{"compound": "La3BC2O", "space_group": "Cmcm", "method": "r2SCAN", "ρ [g/cc]": 6.43, "atomization energy per atom [eV/atom]": 6.31, "N(E_F) [per eV per atom]": 0.382}
{"compound": "RhLaGeO5", "space_group": "Pbam", "method": "r2SCAN", "ρ [g/cc]": 6.71, "atomization energy per atom [eV/atom]": 5.63}
{"compound": "MoB2O6", "space_group": "Pmn21", "method": "r2SCAN", "ρ [g/cc]": 3.21, "energy relative to the most stable decomposition products [meV per atom]": 42, "atomization energy per atom [eV/atom]": 6.19}
{"compound": "BaMg3CdTe5", "space_group": "P213", "method": "r²SCAN+rVV10", "ρ [g/cc]": 4.57, "energy relative to the most stable decomposition products [meV per atom]": 54, "atomization energy per atom [eV/atom]": 3.24}
{"compound": "Sn3GeS8", "space_group": "P-4", "method": "r²SCAN+rVV10", "ρ [g/cc]": 3.62, "energy relative to the most stable decomposition products [meV per atom]": 81, "atomization energy per atom [eV/atom]": 3.67}
{"compound": "Sc2Fe2I", "space_group": "P63/mmc", "method": "r2SCAN", "ρ [g/cc]": 5.37, "energy relative to the most stable decomposition products [meV per atom]": 199, "atomization energy per atom [eV/atom]": 4.05, "N(E_F) [per eV per atom]": 0.31}
{"compound": "ZrHf2O6", "space_group": "P21/c", "method": "r2SCAN", "ρ [g/cc]": 8.64, "energy relative to the most stable decomposition products [meV per atom]": 0, "atomization energy per atom [eV/atom]": 7.72}
{"compound": "PtIrCsSiAs", "space_group": "C2221", "method": "r2SCAN", "ρ [g/cc]": 8.54, "atomization energy per atom [eV/atom]": 4.74, "N(E_F) [per eV per atom]": 0.283}
{"compound": "RuTi11O24", "space_group": "C222", "method": "r²SCAN+U", "ρ [g/cc]": 4.05, "energy relative to the most stable decomposition products [meV per atom]": 33}
{"compound": "GaCuTeS", "space_group": "Cc", "method": "r²SCAN+rVV10", "ρ [g/cc]": 5.44, "energy relative to the most stable decomposition products [meV per atom]": 38, "atomization energy per atom [eV/atom]": 3.65}
{"compound": "Hf3Lu2", "space_group": "Cmme", "method": "r2SCAN", "ρ [g/cc]": 11.55, "energy relative to the most stable decomposition products [meV per atom]": 63, "atomization energy per atom [eV/atom]": 5.49, "N(E_F) [per eV per atom]": 0.77}
{"compound": "Th2Ta2C3", "space_group": "C2/m", "method": "PBEsol", "ρ [g/cc]": 13.27, "energy relative to the most stable decomposition products [meV per atom]": 63, "N(E_F) [per eV per atom]": 0.46}
{"compound": "Zr2O3S", "space_group": "P21", "method": "r2SCAN", "ρ [g/cc]": 5.05, "energy relative to the most stable decomposition products [meV per atom]": 105, "atomization energy per atom [eV/atom]": 6.97}
{"compound": "ZrMnO4", "space_group": "P2/c", "method": "r2SCAN", "ρ [g/cc]": 5.66, "energy relative to the most stable decomposition products [meV per atom]": 45, "atomization energy per atom [eV/atom]": 6.21}
{"compound": "PbHfO3", "space_group": "R3c", "method": "r2SCAN", "ρ [g/cc]": 10.11, "energy relative to the most stable decomposition products [meV per atom]": 18, "atomization energy per atom [eV/atom]": 6.30}
{"compound": "Nb2HfY4O12", "space_group": "C2/m", "method": "r2SCAN", "ρ [g/cc]": 6.16, "energy relative to the most stable decomposition products [meV per atom]": 20, "atomization energy per atom [eV/atom]": 7.24}
{"compound": "BiCs3S4", "space_group": "Pnma", "method": "r2SCAN", "ρ [g/cc]": 3.99, "energy relative to the most stable decomposition products [meV per atom]": 70, "atomization energy per atom [eV/atom]": 2.98}
{"compound": "CuScSb", "space_group": "R3m", "method": "r2SCAN", "ρ [g/cc]": 6.30, "energy relative to the most stable decomposition products [meV per atom]": 73, "atomization energy per atom [eV/atom]": 4.16, "N(E_F) [per eV per atom]": 0.25}
{"compound": "In4SeS3", "space_group": "P3m1", "method": "r²SCAN+rVV10", "ρ [g/cc]": 4.84, "energy relative to the most stable decomposition products [meV per atom]": 15, "atomization energy per atom [eV/atom]": 3.49}
{"compound": "W4Ta2KN8", "space_group": "Pmm2", "method": "r2SCAN", "ρ [g/cc]": 11.30, "energy relative to the most stable decomposition products [meV per atom]": 59, "atomization energy per atom [eV/atom]": 6.54, "N(E_F) [per eV per atom]": 0.20}
{"compound": "V2Re", "space_group": "I4/mmm", "method": "BEEF-vdW", "ρ [g/cc]": 11.57, "energy relative to the most stable decomposition products [meV per atom]": -10, "N(E_F) [per eV per atom]": 0.46}
{"compound": "Zn2Hg2TeSe3", "space_group": "C2", "method": "r²SCAN+rVV10", "ρ [g/cc]": 6.94, "energy relative to the most stable decomposition products [meV per atom]": 47, "atomization energy per atom [eV/atom]": 2.40}
{"compound": "TiCu2As2", "space_group": "P-3m1", "method": "r2SCAN", "ρ [g/cc]": 6.78, "energy relative to the most stable decomposition products [meV per atom]": 13, "atomization energy per atom [eV/atom]": 4.05, "N(E_F) [per eV per atom]": 0.21}
{"compound": "Pt7Hf6YGe7", "space_group": "R3", "method": "r2SCAN", "ρ [g/cc]": 12.21, "energy relative to the most stable decomposition products [meV per atom]": 38, "atomization energy per atom [eV/atom]": 6.26, "N(E_F) [per eV per atom]": 0.26}
{"compound": "CaLiAs", "space_group": "P63mc", "method": "r²SCAN+rVV10", "ρ [g/cc]": 3.35, "energy relative to the most stable decomposition products [meV per atom]": 18, "atomization energy per atom [eV/atom]": 3.52}
{"compound": "PbTaTi", "space_group": "P4/nmm", "method": "r2SCAN", "ρ [g/cc]": 10.94, "atomization energy per atom [eV/atom]": 5.11, "N(E_F) [per eV per atom]": 1.024}
{"compound": "CuAs2O6", "space_group": "C2/m", "method": "r2SCAN", "ρ [g/cc]": 5.75, "energy relative to the most stable decomposition products [meV per atom]": -11, "atomization energy per atom [eV/atom]": 4.12}
{"compound": "cubic BN", "method": "r2SCAN", "ρ [g/cc]": 3.50, "energy relative to the most stable decomposition products [meV per atom]": 59, "atomization energy per atom [eV/atom]": 6.81, "lab value": "density = 3.5 g/cm³ (cubic, approximate), cohesive energy = 6.7 eV per atom (zincblende)"}
{"compound": "LiMg7Te7Cl", "space_group": "P-4", "method": "r²SCAN+rVV10", "ρ [g/cc]": 3.54, "energy relative to the most stable decomposition products [meV per atom]": 75, "atomization energy per atom [eV/atom]": 3.16}
{"compound": "RuTiCuO6", "space_group": "Cmmm", "method": "r2SCAN", "ρ [g/cc]": 5.57, "energy relative to the most stable decomposition products [meV per atom]": 43, "atomization energy per atom [eV/atom]": 5.20, "N(E_F) [per eV per atom]": 0.25}
{"compound": "Pt8Ge5As3S8", "space_group": "P1", "method": "r2SCAN", "ρ [g/cc]": 9.54, "energy relative to the most stable decomposition products [meV per atom]": 39, "atomization energy per atom [eV/atom]": 4.61, "N(E_F) [per eV per atom]": 0.32}
{"compound": "Ti3Ge", "space_group": "P42/n", "method": "r2SCAN", "ρ [g/cc]": 5.33, "energy relative to the most stable decomposition products [meV per atom]": 6, "atomization energy per atom [eV/atom]": 4.98, "N(E_F) [per eV per atom]": 0.62}